Calculated properties

Q: What does revTPSS give for tetragonal Pd-Ni-Cu-Sn compound PdNiCuSn [I-4m2]?
A: The average DOS within approximately ±0.2 eV of the Fermi level is 0.425 states/eV per atom and the ⟨vF⟩ is 6.538 10⁵ m/s.

Task: estimate the WC result for Ba3La [P4/mmm] (remark: doubtful).
Answer: average DOS within approximately ±0.2 eV of the Fermi level 1.071 states/eV per atom

Q: What does PBEsol give for HfTi2Si6 [C222]?
A: The average DOS within approximately ±0.2 eV of the Fermi level is 0.402 states/eV per atom, the Voigt–Reuss–Hill shear modulus is 116.1 GPa, the Young's modulus (Voigt–Reuss–Hill average) is 277.2 GPa, the νH is 0.194, the isotropic aggregate VP is 7.369 km s⁻¹ and the isotropic aggregate VS is 4.542 km s⁻¹.

Q: What does N12 give for NbV2Si6 [C222]?
A: The average DOS within approximately ±0.2 eV of the Fermi level is 0.516 states/eV per atom.